First-principles data

## Y3Co2Sn3 in C2/m, (010) surface plane, film thickness 10.8 Å
PBEsol results
density of states within about 0.2 eV of the Fermi level: 0.922 states/eV per atom

## Ga8Te3Se5 in P3m1
MS0 results
remark: doubtful: it includes the strain energy of another functional's geometry
formation energy: -0.46 eV/atom

## Li2HCl in R-3m
PBEsol results
lowest optical phonon at the zone centre (negative if imaginary): 231.3 cm⁻¹

## CoPtF6 in P-31c
PBEsol results
largest spin moment on one atom: 2.580 μB

## Ca2Rh2Sb in C2/c
MACE-MPA-0 (machine-learned potential) results
volume: 22.4 Å³/atom

## RhCo in P-3m1, (10-10) surface plane, film thickness 11.3 Å
PBEsol results
net magnetic moment: 0.88 μB/atom

## YTi2Rh2 in I4/mmm, (100) surface plane, film thickness 6.3 Å
r2SCAN results
density of states within about 0.2 eV of the Fermi level: 1.093 states/eV per atom

## BiGaTeO6 in P312, (11-20) surface plane, film thickness 7.8 Å
TM results
remark: doubtful: it includes the strain energy of another functional's geometry
surface energy: 1.27 J/m2